Calculated properties

| Crystal | System | Functional | Substitutional energy [eV] |
|---|---|---|---|
| Bi2In2Sb2Te9 | Cd substituting for Bi in a sheet, 1 in 4 | DFT-PBEsol | 0.39 |